First-principles data

CaFe2O4-type NaTi2O4
functional: r²SCAN+DMFT at 600 K with no U on the anions, paramagnetic
lowest plasmon energy (DMFT, best-conducting or mean polarization): 1.76 eV